Q: What does DFT-PBEsol give for a (010)-oriented surface of AgIrTe4 (P21/c) (t_film = 9.9 Å)?
A: The mean nearest-neighbour (NN) spacing is 2.637 angstrom, the distance between the top and bottom atomic planes of the slab is 8.413 angstrom and the shortest nearest-neighbor distance is 2.541 angstrom.

Q: What does DFT-r2SCAN give for a 2D form of GaAl2In3Se4Te2?
A: The mean nearest-neighbour (NN) spacing is 2.532 angstrom, the vertical distance between the top and bottom atoms is 5.551 angstrom, the cell parameter a is 4.002 angstrom, the unit-cell edge length b is 20.70 angstrom, the mean Ga–neighbor distance (4 nearest neighbors) is 2.528 angstrom and the mean Al–neighbor distance (4 nearest neighbors) is 2.547 angstrom.

Task: estimate the DFT-PBEsol result for a (001)-oriented surface of Pt2Mo (Immm) (t_film = 4.1 Å).
Answer: mean nearest-neighbour (NN) spacing 2.724 angstrom, distance between the top and bottom atomic planes of the slab 2.714 angstrom and shortest nearest-neighbor distance 2.714 angstrom

Q: What does DFT-PBE give for a (001)-oriented surface of CuAgF4 (P21/c) (t_film = 5.7 Å)?
A: The mean nearest-neighbour (NN) spacing is 1.903 angstrom, the distance between the top and bottom atomic planes of the slab is 4.448 angstrom and the shortest nearest-neighbor distance is 1.840 angstrom.

Q: What does DFT-r2SCAN give for the (001) surface of LaNiSi2 (Cmcm) (4.1 Å film)?
A: The mean nearest-neighbour (NN) spacing is 2.478 angstrom, the distance between the top and bottom atomic planes of the slab is 2.320 angstrom and the shortest nearest-neighbor distance is 2.255 angstrom.

Q: What does DFT-PBEsol give for a (100)-oriented surface of MnP-type PdSi (Pnma) (t_film = 8.3 Å)?
A: The mean nearest-neighbour (NN) spacing is 2.399 angstrom, the distance between the top and bottom atomic planes of the slab is 7.255 angstrom and the shortest nearest-neighbor distance is 2.357 angstrom.

Task: estimate the rev-vdW-DF2 result for a 2D form of SnSi2C3 (Imm2) (2L).
Answer: mean nearest-neighbour (NN) spacing 1.837 angstrom, vertical distance between the top and bottom atoms 15.50 angstrom and mean interlayer spacing ⟨d⟩ 9.677 angstrom

Task: estimate the DFT-PBE result for a (11-20)-oriented surface of BaGeF6 (R-3m) (t_film = 3.7 Å).
Answer: mean nearest-neighbour (NN) spacing 1.948 angstrom, distance between the top and bottom atomic planes of the slab 2.531 angstrom and shortest nearest-neighbor distance 1.829 angstrom

Task: estimate the DFT-PBEsol result for the (10-10) surface of Li5Al4 (P-3m1) (15.4 Å film).
Answer: mean nearest-neighbour (NN) spacing 2.697 angstrom, distance between the top and bottom atomic planes of the slab 14.26 angstrom and shortest nearest-neighbor distance 2.634 angstrom

Task: estimate the DFT-PBEsol result for a (11-20)-oriented surface of ordered Mg0.4Zn0.6S (R3m) (t_film = 3.9 Å).
Answer: mean nearest-neighbour (NN) spacing 2.278 angstrom, distance between the top and bottom atomic planes of the slab 2.420 angstrom and shortest nearest-neighbor distance 2.240 angstrom

Q: What does DFT-PBEsol give for a (001)-oriented surface of ε-FeSi-type NiSi (t_film = 4.5 Å)?
A: The mean nearest-neighbour (NN) spacing is 2.273 angstrom, the distance between the top and bottom atomic planes of the slab is 2.829 angstrom and the shortest nearest-neighbor distance is 2.254 angstrom.

Task: estimate the DFT-PBEsol result for the (11-20) surface of ZrWC (P3m1) (7.8 Å film).
Answer: mean nearest-neighbour (NN) spacing 2.105 angstrom, distance between the top and bottom atomic planes of the slab 6.438 angstrom and shortest nearest-neighbor distance 1.990 angstrom

Task: estimate the PBE+D3(BJ) result for a 2D form of NbLaN2Cl2 (R3m) (2L).
Answer: mean nearest-neighbour (NN) spacing 2.321 angstrom, vertical distance between the top and bottom atoms 15.58 angstrom and mean interlayer spacing ⟨d⟩ 9.223 angstrom

Q: What does DFT-PBE give for the (001) surface of ZnP2O6 (C2/c) (7.1 Å film)?
A: The mean nearest-neighbour (NN) spacing is 1.576 angstrom, the distance between the top and bottom atomic planes of the slab is 8.760 angstrom and the shortest nearest-neighbor distance is 1.476 angstrom.

Task: estimate the DFT-PBEsol result for a (101)-oriented surface of TaP4 (P4/mmm) (t_film = 5.4 Å).
Answer: mean nearest-neighbour (NN) spacing 2.276 angstrom, distance between the top and bottom atomic planes of the slab 2.993 angstrom and shortest nearest-neighbor distance 2.214 angstrom

Q: What does DFT-PBE give for a (11-20)-oriented surface of RuMoN2 (P63/mmc) (t_film = 5.8 Å)?
A: The mean nearest-neighbour (NN) spacing is 2.032 angstrom, the distance between the top and bottom atomic planes of the slab is 4.281 angstrom and the shortest nearest-neighbor distance is 2.005 angstrom.

Task: estimate the DFT-PBE result for a (110)-oriented surface of ZrSi2 (Fddd) (t_film = 8.8 Å).
Answer: mean nearest-neighbour (NN) spacing 2.552 angstrom, distance between the top and bottom atomic planes of the slab 7.759 angstrom and shortest nearest-neighbor distance 2.407 angstrom

Task: estimate the DFT-PBEsol result for a (010)-oriented surface of TiHfN (Cmmm) (t_film = 3.7 Å).
Answer: mean nearest-neighbour (NN) spacing 2.085 angstrom, distance between the top and bottom atomic planes of the slab 2.849 angstrom and shortest nearest-neighbor distance 2.056 angstrom

Task: estimate the DFT-PBEsol result for a (110)-oriented surface of Ru2TaTi (P4/mmm) (t_film = 6.5 Å).
Answer: mean nearest-neighbour (NN) spacing 2.627 angstrom, distance between the top and bottom atomic planes of the slab 4.442 angstrom and shortest nearest-neighbor distance 2.575 angstrom

Task: estimate the r²SCAN+D3(BJ) result for a 2D form of 2H-WSSe (P63mc) (3L).
Answer: mean nearest-neighbour (NN) spacing 2.450 angstrom, vertical distance between the top and bottom atoms 16.01 angstrom and mean interlayer spacing ⟨d⟩ 6.389 angstrom

Task: estimate the DFT-PBE result for a (010)-oriented surface of orthorhombic WP2 (t_film = 5.6 Å).
Answer: mean nearest-neighbour (NN) spacing 2.319 angstrom, distance between the top and bottom atomic planes of the slab 4.612 angstrom and shortest nearest-neighbor distance 2.240 angstrom

Q: What does PBE+D3(BJ) give for a sheet of GaSe (P-6m2) (4 layers)?
A: The mean nearest-neighbour (NN) spacing is 2.461 angstrom, the vertical distance between the top and bottom atoms is 28.61 angstrom and the mean interlayer spacing ⟨d⟩ is 7.935 angstrom.

Task: estimate the DFT-PBE result for a (11-20)-oriented surface of NbCrC2 (P-6m2) (t_film = 5.8 Å) (remark: doubtful).
Answer: mean nearest-neighbour (NN) spacing 1.973 angstrom, distance between the top and bottom atomic planes of the slab 4.446 angstrom and shortest nearest-neighbor distance 1.872 angstrom

Task: estimate the DFT-PBEsol result for a (11-20)-oriented surface of NiPdSi (P3m1) (t_film = 5.9 Å).
Answer: mean nearest-neighbour (NN) spacing 2.340 angstrom, distance between the top and bottom atomic planes of the slab 4.447 angstrom and shortest nearest-neighbor distance 2.266 angstrom